Crystal  Symmetry  Theory  Calculated band gap [eV]
In₃Ru  P4₂/mnm  DFT (LDA)  0.16